First-principles data

Compound & Space group & Case & Theory & Computed min. direct gap [eV] \\
\hline
cesium hexabromostannate(IV) (Cs₂SnBr₆) & No. 225 & keeping the Cs₂SnI₆ lattice & HSEsol & 2.812 \\